Calculated properties

r²SCAN+U gives Ca4CoO6 (space group R-3c) a F$_{vib}$(50 K) of 61 meV per atom, a F$_{vib}$(100 K) of 60 meV per atom, a F$_{vib}$(200 K) of 52 meV per atom, a F$_{vib}$(298 K) of 37 meV per atom, a F$_{vib}$(600 K) of -48 meV per atom and a F$_{vib}$(1000 K) of -217 meV per atom.
r²SCAN gives hexagonal Mo$_{5}$Ge$_{3}$C (space group P6$_{3}$/mcm) a wavenumber shift per unit pressure of the highest-lying mode of 3.5 cm-1/GPa, a −d ln ω$_{max}$/d ln V of 1.16, a minimum of −∂ln ω$_{i}$/∂ln V over modes with ω$_{i}$ ≥ 50 cm-1 of 1.07 and a bulk modulus (K) of 225 GPa.
r²SCAN predicts that orthorhombic Al$_{5}$Si (space group Cmmm) has an electron-phonon resistivity at 300 K of 5 μΩ·cm.
r²SCAN gives monoclinic AgGeSiP$_{3}$ (space group Cm) (calculated at 300 K) an intragranular κ$_{lat}$ along the a axis (grain size 100 nm) of 2.7 W m-1 K-1, an intragranular κ$_{lat}$ along the b axis (grain size 100 nm) of 8.1 W m-1 K-1 and a phonon thermal conductivity in the c direction inside one 100 nm grain of 2.7 W m-1 K-1.